DFT results

According to DFT (r2SCAN), AsGe$_{2}$Sc$_{6}$Te$_{3}$ (C2/m, #12) has a real part ε$_{1}$ of the complex permittivity for 633 nm light of 5.4 and an imaginary part of the dielectric function at 633 nm of 14. At the DFT (r2SCAN) level, the Ca-Mg-Ag compound CaMgAg (Cmcm, #63) shows a real part ε$_{1}$ of the complex permittivity for 633 nm light of -14 and an imaginary part of the dielectric function at 633 nm of 8.6.